Simulation summary

Crystal, Symmetry, Functional, Remark, ΔE_mix vs. R-3m Ga and R-3m Al [meV/atom]
ordered Al0.5Ga0.5, No. 8, DFT (LDA), doubtful: the cell and its end members may not have kept one structure, -24.63